Simulation summary

formula	space group	case	method	remark	result
WMoSe<sub>3</sub>Te	No. 156	Ta<sub>W</sub> center, 1 in 4	r2SCAN+D3(BJ)	doubtful: the moment doesn't fit the electron count, so bands are partly filled on this k-mesh	net magnetic moment of the simulation cell (spin only) 0.625 Bohr magnetons; largest atomic spin magnetic moment 0.101 Bohr magnetons
ScGa2AlO6	R3	N substituting for O (site 2 of 2), 8.33% N	DFT-LDA	-	net magnetic moment of the simulation cell (spin only) 1 Bohr magnetons; largest atomic spin magnetic moment 0.695 Bohr magnetons
Zr<sub>3</sub>SiO<sub>8</sub>	No. 215	Ga<sub>Si</sub> center, 1 in 4	DFT (PBEsol)	-	net magnetic moment of the simulation cell (spin only) 0.999 Bohr magnetons; largest atomic spin magnetic moment 0.041 Bohr magnetons
MgZnO<sub>2</sub>	No. 115	Au<sub>Mg</sub> center, 12.5% Au	WC	-	net magnetic moment of the simulation cell (spin only) 0.998 Bohr magnetons; largest atomic spin magnetic moment 0.325 Bohr magnetons
InAl<sub>3</sub>O<sub>6</sub>	No. 146	Vac<sub>Al</sub><sup>×</sup> center (site 2 of 3), 40-atom cell	RPBE+D3	-	net magnetic moment of the simulation cell (spin only) 3 Bohr magnetons; largest atomic spin magnetic moment 0.235 Bohr magnetons
Nowotny–Juza LiZnN	-	N<sub>i</sub><sup>×</sup> center, 48-atom cell	PBE+D3	-	net magnetic moment of the simulation cell (spin only) 1.074 Bohr magnetons; largest atomic spin magnetic moment 0.426 Bohr magnetons
GeSi<sub>2</sub>N<sub>4</sub>	No. 9	Vac<sub>Si</sub><sup>×</sup> center (site 1 of 2), 28-atom cell	DFT (PBEsol)	-	net magnetic moment of the simulation cell (spin only) 4 Bohr magnetons; largest atomic spin magnetic moment 0.458 Bohr magnetons
Al<sub>3</sub>BiAsSb	No. 156	Pb<sub>Al</sub> center (next to 1 As and 3 Sb), 1 in 12	DFT-LDA	doubtful	net magnetic moment of the simulation cell (spin only) 0.277 Bohr magnetons; largest atomic spin magnetic moment 0.047 Bohr magnetons
Li<sub>6</sub>SbBi	No. 166	Mg<sub>Li</sub> center (next to 1 Bi, 10 Li and 3 Sb), under -0.5% of biaxial strain in the (0001) plane ({111} on the underlying cubic axes), 1 in 24	SCAN	doubtful: the moment doesn't fit the electron count, so bands are partly filled on this k-mesh	net magnetic moment of the simulation cell (spin only) 0.778 Bohr magnetons; largest atomic spin magnetic moment 0.027 Bohr magnetons
BaAl2Si2O8	P-3	Ga substituting for Si, 1 in 6	PBE+D3(BJ)	-	net magnetic moment of the simulation cell (spin only) 1 Bohr magnetons; largest atomic spin magnetic moment 0.448 Bohr magnetons
K<sub>2</sub>NiF<sub>4</sub>	No. 139	K<sub>i</sub><sup>×</sup> center, 28-atom cell	DFT (PBEsol)	doubtful	net magnetic moment of the simulation cell (spin only) 0.085 Bohr magnetons; largest atomic spin magnetic moment 1.418 Bohr magnetons
hexagonal La<sub>2</sub>O<sub>3</sub>	-	P<sub>O</sub> center (4-fold site), 16.7% P	DFT (PBEsol)	doubtful: the moment doesn't fit the electron count, so bands are partly filled on this k-mesh	net magnetic moment of the simulation cell (spin only) 0.740 Bohr magnetons; largest atomic spin magnetic moment 0.462 Bohr magnetons
Mg4ZnO5	R-3m	F substituting for O (site 3 of 3), 1 in 20	DFT (PBEsol)	doubtful	net magnetic moment of the simulation cell (spin only) 0.125 Bohr magnetons; largest atomic spin magnetic moment 0.010 Bohr magnetons
SnSi<sub>2</sub>CGe<sub>2</sub>	No. 156	Vac<sub>Sn</sub><sup>×</sup> center, 24-atom cell	r2SCAN meta-GGA	doubtful	net magnetic moment of the simulation cell (spin only) 0.251 Bohr magnetons; largest atomic spin magnetic moment 0.066 Bohr magnetons
β-Y<sub>2</sub>Si<sub>2</sub>O<sub>7</sub>	-	Vac<sub>Si</sub><sup>×</sup> center, 33-atom cell	revPBE	-	net magnetic moment of the simulation cell (spin only) 4 Bohr magnetons; largest atomic spin magnetic moment 0.997 Bohr magnetons
alpha-Cr<sub>2</sub>O<sub>3</sub>	-	H<sub>i</sub><sup>×</sup> center, 40-atom cell	DFT (PBEsol)	-	net magnetic moment of the simulation cell (spin only) 1 Bohr magnetons; largest atomic spin magnetic moment 2.418 Bohr magnetons
Sn<sub>4</sub>S<sub>5</sub>Se<sub>2</sub>Te	No. 8	As<sub>Se</sub> center, 1 in 4	DFT-LDA	doubtful	net magnetic moment of the simulation cell (spin only) 0.136 Bohr magnetons; largest atomic spin magnetic moment 0.049 Bohr magnetons
trigonal RbLi₂H₃	P3̄m1	Mg_{Li}, 1/8 substitution	DFT (PBEsol)	doubtful	net magnetic moment of the simulation cell (spin only) 0.228 Bohr magnetons; largest atomic spin magnetic moment 0.074 Bohr magnetons
CdZnNbVO<sub>7</sub>	No. 1	Al<sub>Cd</sub> center, 1 in 4	DFT (PBE)	-	net magnetic moment of the simulation cell (spin only) 1 Bohr magnetons
SD-Li<sub>2</sub>PNO<sub>2</sub>	-	N<sub>i</sub><sup>×</sup> center, 48-atom cell	PBE+D3	-	net magnetic moment of the simulation cell (spin only) 1 Bohr magnetons; largest atomic spin magnetic moment 0.352 Bohr magnetons
perovskite KNiF<sub>3</sub>	-	O<sub>F</sub> center, 16.7% O	r2SCAN meta-GGA	not the ground state	net magnetic moment of the simulation cell (spin only) 4.999 Bohr magnetons; largest atomic spin magnetic moment 1.948 Bohr magnetons
Ge<sub>5</sub>SiN<sub>8</sub>	No. 82	Vac<sub>Ge</sub><sup>×</sup> center (site 2 of 2), 28-atom cell	DFT (PBE)	-	net magnetic moment of the simulation cell (spin only) 4 Bohr magnetons
Sc<sub>3</sub>InN<sub>4</sub>	No. 123	C<sub>N</sub> center (next to 1 In and 5 Sc), 1 in 16	r2SCAN meta-GGA	doubtful: the moment doesn't fit the electron count, so bands are partly filled on this k-mesh	net magnetic moment of the simulation cell (spin only) 0.738 Bohr magnetons; largest atomic spin magnetic moment 0.237 Bohr magnetons
SbSBr	No. 62	Vac<sub>Sb</sub><sup>×</sup> center, 24-atom cell	PBE+D3(BJ)	-	net magnetic moment of the simulation cell (spin only) 0.999 Bohr magnetons; largest atomic spin magnetic moment 0.144 Bohr magnetons